a-SiO2, surface OH number density = 4.1 per nm², etch step (*O)2Si(OH)2 + H2O(g) + H2O(g) → (*O)Si(OH)3 + *OH + H2O(g) (H2O breaking the Si-O back bond, with a second H2O as the proton's relay), initial Si site coordination: 4 O at 1.60/1.63/1.64/1.64 Å, A_cell = 1.45 nm² by ωB97M-V//r2SCAN+rVV10 with a CCSD(T) cluster correction (remark: r2SCAN+rVV10 missed its lab check on barriers; a higher saddle may lie on the way; one patch of a glass that a learned potential made; one site of one small amorphous model; the surface is metastable, as it has a lower form) -> reaction barrier with respect to the adsorbed reactant 1.31 eV, energy of the transition state relative to the isolated reactants 0.09 eV
otherwise adsorbate-free Si(001) 2×1 surface with one C atom in the subsurface directly under the adsorption site, reaction PH2* → PH* + H* (decomposition of an adsorbed fragment; the group's H moves to a surface Si atom that is three or more bonds from its site, and its P atom bonds to a surface Si atom that is two bonds from its site) at the two atoms of one dimer (Si-PH2 and Si-H), 2.36 nm² surface cell by r2SCAN+rVV10 (remark: this method missed its lab check on barriers) -> barrier height with respect to an intermediate 0.81 eV, energy barrier of the reverse step 2.07 eV
TiN(111) ending in a complete oxygen layer at the would-be nitrogen sites, with every third O atom bonded to H, reaction C5H13O3Si* + H* → C5H14O3Si at a full inhibitor layer of trimethoxy(propyl)silane (bound by Si(nPr)(OMe)3 + H* → SiC5H13O2* + CH4O; 1.8 per nm²), 1.62 nm² supercell by r2SCAN+rVV10 (remark: this method missed its lab check on layers' densities and losses) -> barrier height 1.82 eV, energy of reaction to the adsorbed products 1.75 eV, reaction energy ΔE, products fully separated 3.46 eV, product desorption energy 1.71 eV
bare Ru(0001), reaction Zr(NMe2)4 → Zr(NMe2)3* + NMe2* (Zr(NMe2)4 = tetrakis(dimethylamido)zirconium), 1.01 nm² cell by optB88-vdW//r2SCAN+rVV10 (remark: r2SCAN+rVV10 missed its lab check on barriers; crowded by its periodic images) -> energy barrier with respect to the adsorbed state 0.62 eV, apparent barrier (transition state vs. separated reactants) -2.71 eV
Si0.5Ge0.5(100)-(2×1), with one H on each dimer atom, etch step H2O2(g) → H2O (near the surface, with no covalent bond to it) + O (on its neighbour Ge and the site's own Si), with the surface's Ge-Si parted (the first reaction of H2O2 near the Si-Ge dimer bond of (*Ge)2(*GeH)SiH), at a site where one Si atom starts bonded to H at 1.49, Ge at 2.38, Ge at 2.39, Ge at 2.44 Å, 1.22 nm² cell by rev-vdW-DF2//r2SCAN+rVV10 (remark: r2SCAN+rVV10 missed its lab check on barriers; another bond may react more easily; one random arrangement of the alloy) -> reaction barrier with respect to the adsorbed reactant 0.51 eV, energy of the transition state relative to the isolated reactants 0.29 eV, Eb,rev 4.23 eV, max_(i<j) (Ej − Ei) along the reaction path 0.51 eV
OH-covered Cu2O(100) (5.6 bridging OH per nm²), a model for native Cu oxide, reaction HfI4 → HfI3* + I* (with one of the surface's OH pulled off it and onto the Hf in the product's settled form), 1.43 nm² supercell by optB88-vdW//r2SCAN+rVV10 (remark: r2SCAN+rVV10 missed its lab check on barriers; a lower path may exist; includes a rearrangement of the surface; the saddle covers only part of the step) -> energy barrier with respect to the adsorbed state 0.45 eV
bare Co(0001), reaction HfCl4 → HfCl3* + Cl*, 0.84 nm² cell by rev-vdW-DF2//r2SCAN+rVV10 (remark: r2SCAN+rVV10 missed its lab check on barriers) -> energy barrier with respect to the adsorbed state 0.12 eV, apparent barrier (transition state vs. separated reactants) -1.74 eV
Ti(0001) at a terrace loading of 0.8 I/nm², etch step *TiI2 + *I → TiI3(g) (the Ti is an adatom, and takes I from the terrace), 1.19 nm² surface cell by RPBE//r2SCAN+rVV10 (remark: not checked against measurements; a higher saddle may lie on the way; its electronic state is in doubt; r2SCAN+rVV10's magnetism here may be an artefact) -> barrier height 0.13 eV
clean W(110), reaction Hacac → acac* + H* (by O-H scission; Hacac = acetylacetone (enol)), 1.13 nm² supercell by RPBE//r2SCAN+rVV10 (remark: r2SCAN+rVV10 missed its lab check on barriers) -> energy barrier with respect to the adsorbed state 0.78 eV, apparent barrier (transition state vs. separated reactants) 0.14 eV
clean Cu(111), reaction SiMe3(NHSiMe3) → C6H18NSi2* + H* (by C-H scission; SiMe3(NHSiMe3) = hexamethyldisilazane), 0.88 nm² supercell by r2SCAN+rVV10 (remark: this method missed its lab check on barriers; crowded by its periodic images) -> energy barrier with respect to the adsorbed state 1.28 eV, apparent barrier (transition state vs. separated reactants) 0.46 eV
clean Si(001)-2×1 at an in-plane strain of +1.5%, reaction SiH2Cl2(g) → SiHCl2* + H* (dissociative adsorption) at the two atoms of one dimer (bare Si and bare Si), 2.44 nm² surface cell by RPBE//r2SCAN+rVV10 (remark: r2SCAN+rVV10 missed its lab check on barriers) -> activation energy with respect to the adsorbed reactant 0.20 eV, apparent activation energy (TS relative to the separated reactants) 0.31 eV, energy barrier of the reverse step 2.00 eV, ΔE‡_overall, largest rise from any state to a subsequent one 0.31 eV
a-Si3N4 slab terminated by NH2 (4.3 nm⁻²) and NH (4.3 nm⁻²), reaction N-H* + Ru(PhEt)(Et-chd) → N-Ru(Et-chd)(PhEt·H)* (Ru(PhEt)(Et-chd) = (1-ethyl-1,4-cyclohexadiene)(ethylbenzene)ruthenium) at a full inhibitor layer of acetic acid (bound by AcOH + NH2* → C2H3O2* + NH3; 4.3 per nm²), less one molecule per cell,, 1.16 nm² supercell by r2SCAN+rVV10 (remark: not checked against measurements; a spectator ligand has slipped on or left its metal; an unconfirmed saddle; crowded by its periodic images; its edge-sharing tetrahedra may be unusually reactive; one patch of a glass that a learned potential made; the slab has a lower form) -> energy barrier with respect to the adsorbed state 2.76 eV
hydroxylated monoclinic ZrO2(-111), with 4.5 bridging OH per nm², reaction MoCl5 → MoCl4* + Cl*, 1.33 nm² cell by HSE06-D3(BJ)//r2SCAN+rVV10 (remark: r2SCAN+rVV10 missed its lab check on barriers; an unconfirmed saddle; includes a rearrangement of the surface; other bonds change too; the saddle may be that of another motion) -> energy barrier with respect to the adsorbed state 0.38 eV
W native oxide, modeled as a-WO3 with 4.1 OH/nm², reaction butanal → C4H7O* + H* (by C-H scission), 1.46 nm² supercell by optB88-vdW//r2SCAN+rVV10 (remark: r2SCAN+rVV10 missed its lab check on barriers; a higher saddle may lie on the way; an unconfirmed saddle; its electronic state is in doubt; one patch of a glass that a learned potential made) -> energy barrier with respect to the adsorbed state 2.32 eV, apparent barrier (transition state vs. separated reactants) 1.14 eV
Si(001)-(2×1):H with one Ga atom in the nearest like top-layer position not directly bonded to the reaction site, which is itself not part of the H coverage, reaction SiH2Cl2(g) → SiH2Cl* + Cl* (dissociative adsorption) at the two atoms of one dimer (bare Si and bare Si), no H bonded to Ga, surface unit cell of 2.36 nm² by HSE06-D3(BJ)//r2SCAN+rVV10 with a ωB97M-V cluster correction (remark: r2SCAN+rVV10 missed its lab check on barriers) -> activation energy with respect to the adsorbed reactant 0.15 eV, apparent activation energy (TS relative to the separated reactants) -0.46 eV, energy barrier of the reverse step 2.05 eV, ΔE‡_overall, largest rise from any state to a subsequent one 0.15 eV
non-crystalline HfO2 with 6.7 surface OH groups per square nanometer, reaction O-H* + Hf(OtBu)4 → O-Hf(OtBu)3* + tBuOH (Hf(OtBu)4 = tetrakis(tert-butoxo)hafnium) at a full inhibitor layer of aniline (bound by aniline + OH* → C6H6N* + H2O; 4.2 per nm²), less one molecule per cell,, 1.19 nm² supercell by ωB97M-V//r2SCAN+rVV10 (remark: not checked against measurements; a surface atom is drawn up, over an unknown barrier; an unconfirmed saddle; crowded by its periodic images; one patch of a glass that a learned potential made) -> energy barrier with respect to the adsorbed state 1.62 eV
amorphous Ta2O5 (4.7 OH per nm²) that has undergone O-H* + MoO2Cl2 → O-MoO2Cl* + HCl, reaction MoO2Cl* + H2 → MoHOCl(OH)*, 1.27 nm² supercell by optB88-vdW//r2SCAN+rVV10 (remark: not checked against measurements; one patch of a glass that a learned potential made; the adsorbed and transition states count from slightly different forms of the surface; the precursor's own reaction is doubtful; the reference surface relaxed to a lower form; the slab has a lower form) -> energy barrier with respect to the adsorbed state 1.63 eV
TiO2 in the amorphous state, reaction Ti-O + HF → Ti-F + H-O of one molecule with one Ti-O bond, via the lowest-energy TS located among the bonds studied by r2SCAN+rVV10 (remark: barely checked against measurements; a learned potential made the glass; probably about 0.2 eV too low, to judge by coupled cluster on molecules; the search is unsure in glasses with a metal; the molecule may have easier ways to react; the attacked bond doesn't fully break; includes the molecule's move from another atom, where it may react more easily) -> barrier to reaction from the molecule's energetically most favourable state beside the bond 0.14 eV
otherwise clean Si0.25Ge0.75(001)-2×1, reaction H* + H* → H2(g) (recombinative desorption) at neighbouring atoms of two dimers in one row (Si-H and Si-H), 2.51 nm² cell by r2SCAN+rVV10 (remark: this method missed its lab check on barriers; one random arrangement of the alloy) -> forward activation energy 2.08 eV, barrier for the back reaction of the adsorbed products 0.32 eV
adsorbate-free GaN(10-10) at an in-plane lattice strain of +3.0%, reaction NH3(g) → NH2* + H* (dissociative adsorption; NH2 goes to the Ga atom and H to the N atom) at two bonded surface atoms (bare Ga and bare N), 1.40 nm² surface cell by r2SCAN+rVV10 (remark: this method missed its lab check on barriers) -> activation energy with respect to the adsorbed reactant 0.77 eV, apparent activation energy (TS relative to the separated reactants) -0.80 eV, energy barrier of the reverse step 1.14 eV
2×1-reconstructed clean Ge(001), reaction SiH2Cl2(g) → SiHCl2* + H* (dissociative adsorption; SiHCl2 goes to the P atom and H to the Ge atom) at the two atoms of one dimer (bare Ge and bare P), 2.56 nm² surface cell by rev-vdW-DF2//r2SCAN+rVV10 (remark: r2SCAN+rVV10 missed its lab check on barriers) -> activation energy with respect to the adsorbed reactant 0.44 eV, apparent activation energy (TS relative to the separated reactants) 0.00 eV, energy barrier of the reverse step 1.30 eV, ΔE‡_overall, largest rise from any state to a subsequent one 0.44 eV
bare bixbyite In2O3(111), reaction SiMe3(NMe2) → SiMe3* + NMe2* (dissociative adsorption), 1.78 nm² surface cell by r2SCAN+rVV10 (remark: this method missed its lab check on barriers) -> activation energy with respect to the adsorbed reactant 0.66 eV, apparent activation energy (TS relative to the separated reactants) -0.77 eV, energy barrier of the reverse step 1.37 eV, ΔE‡_overall, largest rise from any state to a subsequent one 0.66 eV
hydroxyl-terminated α-Al2O3(0001), 15.3 bridging OH per nm², reaction O-H* + SiMe3(NHSiMe3) → O-SiMe3* + SiMe3(NH2) (first ligand exchange), 1.37 nm² surface cell by rev-vdW-DF2//r2SCAN+rVV10 (remark: r2SCAN+rVV10 missed its lab check on barriers) -> activation energy with respect to the adsorbed reactant 1.97 eV, apparent activation energy (TS relative to the separated reactants) 1.28 eV, barrier for the back reaction of the adsorbed products 2.14 eV, overall reaction barrier, maximum energy rise from any state to a subsequent state, including product desorption 1.97 eV
clean Mo(110), reaction benzotriazole → C6H4N3* + H* (by N-H scission), 1.12 nm² supercell by optB88-vdW//r2SCAN+rVV10 (remark: r2SCAN+rVV10 missed its lab check on barriers) -> energy barrier with respect to the adsorbed state 0.96 eV, apparent barrier (transition state vs. separated reactants) -2.53 eV
Hf2Si2O5N2 in the amorphous state, reaction Hf-O + H2O → Hf-OH + H-O of one molecule with one Hf-O bond, via the lowest-energy TS located among the bonds studied by r2SCAN+rVV10 (remark: barely checked against measurements; a learned potential made the glass; probably about 0.2 eV too low, to judge by coupled cluster on molecules; the search is unsure in glasses with a metal; the attacked bond doesn't fully break) -> barrier to reaction from the molecule's energetically most favourable state beside the bond 0.79 eV
(100)-oriented HfF4 surface, ligand transfer F* + BBr3 → Br* + BFBr2, which hands Br to a top Hf atom (originally bonded to 6 F), 1.52 nm² surface cell by RPBE//r2SCAN+rVV10 (remark: r2SCAN+rVV10 missed its lab check on barriers; a lower path may exist) -> reaction barrier with respect to the adsorbed reactant -0.09 eV, energy of the transition state relative to the isolated reactants 0.72 eV, ETS − E_products(ads) 0.04 eV, overall activation energy with desorption included, taken as the largest climb from any state to a later one 0.81 eV
RuAl(110) with 4.0 Br per nm² on the terrace, etch step *AlBr + *Br → AlBr2(g) (the Al is an adatom, and takes Br from the terrace), 1.00 nm² surface cell by r2SCAN+rVV10 (remark: not checked against measurements; other bonds change too; r2SCAN+rVV10's magnetism here may be an artefact; the saddle may be that of another motion) -> barrier height 1.05 eV, ETS − E_products(ads) 0.94 eV
clean (110) surface of InP, reaction Ga (adatom) + In (top layer) → Ga (top layer) + In (adatom) (an adatom's exchange into the top layer), 1.47 nm² surface cell by rev-vdW-DF2//r2SCAN+rVV10 (remark: not checked against measurements) -> forward activation energy 1.02 eV, energy barrier of the reverse step 1.45 eV
clean (110) surface of GaAs, reaction Al (adatom) + Ga (top layer) → Al (top layer) + Ga (adatom) (an adatom's exchange into the top layer), 1.35 nm² surface cell by r2SCAN+rVV10 (remark: not checked against measurements) -> forward activation energy 0.89 eV, activation energy of the reverse reaction starting from an intermediate 1.48 eV
clean Si(001)-2×1 at an in-plane strain of +3.0%, reaction As (adatom) + Si (top layer) → As (top layer) + Si (adatom) (an adatom's exchange into the top layer), 2.51 nm² surface cell by RPBE//r2SCAN+rVV10 (remark: not checked against measurements; a bare dimer is flat rather than buckled in some state; a structure isn't fully relaxed; its electronic state is in doubt; on this stretched face a flat dimer may be lower) -> forward activation energy 1.18 eV, energy barrier of the reverse step 1.36 eV
a-Si2N2O with mixed termination (1.7 NH2 + 3.4 OH + 3.4 NH per nm²), reaction N-H* + Si2H6 → N-SiH3* + SiH4, 1.18 nm² supercell by optB88-vdW//r2SCAN+rVV10 (remark: r2SCAN+rVV10 missed its lab check on barriers; its edge-sharing tetrahedra may be unusually reactive; one patch of a glass that a learned potential made; the slab has a lower form) -> energy barrier with respect to the adsorbed state 1.73 eV, apparent barrier (transition state vs. separated reactants) 1.16 eV